We ran DFT-PBEsol on a (100) slab of MoW2Ta3 (thickness t ≈ 8 Å (ordered-cell indices), Ru substitution at the outermost W sites) and found that its WF is 4.11 eV.

When the (101) facet of tetragonal Cu3Au2 (I4/mmm, no. 139) (9.0-Å-thick slab) is calculated with AM05, the WF is 4.52 eV.

We ran hybrid DFT (HSE06) on a (110) film of VIrCuGa (about 10 Å thick, with Au for the outermost Cu) (remark: doubtful: a missing or small moment may come from starting with too little spin, or none) and found that its WF is 5.20 eV.

We ran GAM on the (110) surface of Rh3Co7 (Amm2) (7.8 Å film) and found that its WF is 4.32 eV.